Computed values

| Crystal | Space group | Method | Result |
|---|---|---|---|
| tetragonal Y2SbTe | P4/mmm, No. 123 | PET-OMAD-S (machine-learned potential) | formation energy from the elements -1.3 eV atom⁻¹ |
| orthorhombic GeC (germanium carbide) | Imm2, No. 44 | HSE06 | calculated smallest direct gap 2.389 eV |
| CsYTe2 | R3m | optB88-vdW | conduction-band effective mass 0.53 m_0 |
| trigonal Er3Sb2Te | P-3m1, No. 164 | PET-OMat-S (machine-learned potential) | mean atomic volume 29 Å³ per atom |